{"compound": "Ga₂InN₃", "space_group": "No. 164", "system": "using the Sc₂InN₃ cell parameters", "method": "DFT-PBEsol", "remark": "doubtful", "near-Fermi-level density of states (DOS, window half-width ≈ 0.4 eV) [states/eV per atom]": 0.101}
{"compound": "PbSi4C5", "space_group": "R3m", "system": "-0.5% uniaxial strain along [0001]", "method": "PET-OMat-S (machine-learned potential)", "volume [A^3/atom]": 11.9}
{"compound": "Al₆P₅As", "space_group": "No. 156", "method": "DFT-PBEsol", "conduction-band effective mass [m_0]": 0.32}
{"compound": "AgReS₄", "space_group": "No. 141", "method": "DFT-PBE", "theoretical density [g/cm3]": 4.381, "average distance from each atom to its closest neighbor [Å]": 2.218, "lattice constant a [Å]": 7.668, "c lattice constant [Å]": 10.89, "average distance from the Ag site to its 4 nearest neighbors [Å]": 2.550}
{"compound": "Mg5Zn2O7", "space_group": "C2/m", "method": "DFT-PBEsol", "lattice constant a [Å]": 9.461, "unit cell dimension b [Å]": 4.226, "c lattice constant [Å]": 6.687, "theoretical density [g/cm3]": 4.570, "average distance from each atom to its closest neighbor [Å]": 2.099, "lattice angle β of the conventional cell [°]": 98.04}
{"compound": "MgZnO2", "space_group": "P-4m2", "system": "-3% biaxial strain in the (001) plane, other dimensions held", "method": "PBEsol0", "computed band gap [eV]": 4.63, "measured": "Mg0.5Zn0.5O (alloy): band gap 4.5 eV (film, metastable solid solution)"}
{"compound": "MgSn₂Zn₅Te₈", "space_group": "No. 156", "method": "DFT-PBE", "formation enthalpy [eV/atom]": -0.38}
{"compound": "BeVMn", "space_group": "No. 40", "method": "DFT (LDA)", "near-Fermi-level density of states (DOS, window half-width ≈ 0.4 eV) [states/eV per atom]": 0.850}